Computed values

With HSE06 hybrid DFT, we obtain for a carbon vacancy near the interface of SiO$_2$ with the two polar faces of 4H-SiC in model 3 (5.8 Å into the 4H-SiC from interface 2, the C face, (000-1), of 4H-SiC against SiO2, at a site bonded to 4 Si) (remark: one site in one model; this method missed its lab check) a vertical (+2 → +1) level relative to the valence band maximum of 4H-SiC of 1.99 eV, a structural relaxation energy after vertical charging, q = +2 to q = +1 of 0.52 eV, a vertical (+1 → +2) level relative to the valence band maximum of 4H-SiC of 0.82 eV, a structural relaxation energy after vertical charging, q = +1 to q = +2 of 0.66 eV and a total mass-weighted displacement, +2/+1 of 2.1 amu^½ Å.
With HSE06 hybrid DFT, we obtain for the H interstitial near the Al$_2$O$_3$/4H-SiC(0001) interface (2.5 Å into the 4H-SiC from interface 2, the C face, (000-1), of 4H-SiC against Al2O3, bonded to 1 C + 1 Si at charge +1, bonded to 1 C at charge -1) (remark: one site in one model; a metastable level; this method missed its lab check; includes rebonding) a vertical (+1 → 0) level relative to the valence band maximum of 4H-SiC of 3.01 eV, a structural relaxation energy after vertical charging, q = +1 to q = 0 of 1.01 eV, a vertical (0 → +1) level relative to the valence band maximum of 4H-SiC of 0.78 eV, a structural relaxation energy after vertical charging, q = 0 to q = +1 of 1.22 eV and a total mass-weighted displacement, +1/0 of 2.9 amu^½ Å.